DFT results

HfTa3Ti6Ir2 (R3m) by r²SCAN+rVV10 (remark: doubtful: it includes the strain energy of another functional's geometry) => alloy formation enthalpy from the R-3m parent compounds Ta2Ti3Ir and Hf2Ti3Ir 1.274 meV atom⁻¹